trigonal Cu3H2NiRu4 (P3m1); r²SCAN; bulk modulus: 216 GPa
Al5GeP4 (I-4), (101) surface; PBEsol; surface energy γ: 0.83 J m-2
tetragonal Ca3SnTe5 (I-4m2); HSE06; calculated minimum direct energy gap: 0.35 eV; calculated band-gap energy (incl. SOC): 0.13 eV
tetragonal Ca13Cd4O17 (P4/mmm); r²SCAN; magnetic moment: 0.00 μB per atom
orthorhombic BrHInN (Pmn21); HSE06+D3; V/N: 15.7 Å³/atom
Ba6Ca6Mg(CO3)13 (R3), (40-41) surface; r²SCAN; surface energy γ: 0.72 J m-2
Bi23MoAs8Te24 (Cm); r2SCAN+rVV10; magnetic moment: 0.00 μB per atom
tetragonal CuGaTe4Zn2 (I-4); an optimally tuned hybrid with spin-orbit coupling; calculated bandgap energy: 1.42 eV
orthorhombic GeIn2S4 (Imma); r2SCAN+rVV10; magnetic moment: 0.00 μB per atom
CsRbGd2O4 (P-6m2); HSE06; calculated bandgap energy: 4.44 eV
trigonal PdPt4Te8 (P-3m1); r2SCAN+rVV10; E_f: -0.36 eV/atom
Sr10As2Se7 (P-1), (010) surface; r²SCAN; surface energy γ: 0.78 J m-2
Zr2Co3Ir (R-3m), interstitial H; r²SCAN; E_bind (single H interstitial): -0.01 eV; volume occupied by a single inserted H atom: 2.4 Å³; change in total magnetic moment of the cell on adding one H atom: -0.17 μ_B; loss of net moment upon insertion of a single hydrogen atom: 0.17 μ_B
tetragonal AlNiPt2 (P4/mmm); r2SCAN+rVV10; bulk modulus: 236 GPa
Pt7AuSb16 (P-1); r2SCAN+rVV10; E_f: -0.47 eV/atom
trigonal Be6S5Te(11-20) surface (P3m1); r²SCAN; IP: 5.12 eV
monoclinic KMo2O4 (C2/c); HSE06; calculated bandgap energy: 0.95 eV
tetragonal AsLaNiO (P4/nmm); r²SCAN; V/N: 17.4 Å³/atom
monoclinic Co3Ni2Pt(001) surface (C2); r²SCAN; work function: 5.06 eV
monoclinic Ga2LiO13Ta3Zr (P21); HSE06; calculated minimum direct energy gap: 5.24 eV; calculated band-gap energy (incl. SOC): 5.18 eV; volumetric mass density: 7.44 g/cm3; energy above the lowest-energy combination of other phases: 64 meV atom⁻¹
monoclinic Ag2Cl4HfI2 (P2/c), carriers: holes; HSE06; HSE06 hole effective mass along the lightest direction: 0.64 m_0; valence-band DOS effective mass m_d* from HSE06: 1.65 m_0; assured m*_DOS,h (HSE06): 1.65 m_0; N_v*K* for holes (HSE06): 1.7; assured p-type complexity factor at the HSE06 level: 1.7; minimum vertical separation between the two highest valence bands near the VBM (HSE06): 0.39 eV
MnP-type NiSi (Pnma), (011) surface; r²SCAN (remark: on (011), with the saddle 0.33 eV below the gas); dissociative adsorption barrier of gas-phase H2S (r2SCAN): 0.00 eV
cubic Be4CuIr (F-43m); r²SCAN; E_f: -0.34 eV/atom
cubic As3K3O12Y2 (Ia-3d); HSE06; magnetic moment: 0.00 μB per atom
cubic BaPtSb (P213); r²SCAN; bulk modulus: 65 GPa
orthorhombic SSe2Sn3 (Pnma); r²SCAN; clamped-ion permittivity ε_∞ computed with the r2SCAN functional: 14.16
red lead (Pb3O4), ion: O, by: vacancy, directions: 1; a learned potential (on structures that it relaxed and DFT didn't); O vacancy migration barrier along the lowest-energy path (machine-learning potential): 0.48 eV
tetragonal Al2CuN4V(101) surface (I-42m); r²SCAN (remark: may be polar); surface energy γ: 2.18 J m-2
NaAu2 (Fd-3m); r2SCAN-L; E_f: -0.37 eV/atom
Al2GeO5 (Pnnm), O vacancy; the study of a defect (r2SCAN, against HSE06's band edges); oxygen vacancy formation energy (oxygen-poor limit, E_F at midgap): 1.01 eV
monoclinic NaO12Pb5Sc (P21/m); HSE06; calculated bandgap energy: 1.68 eV
Ba31YO31N (P4mm); r2SCAN0; V/N: 20.8 Å³/atom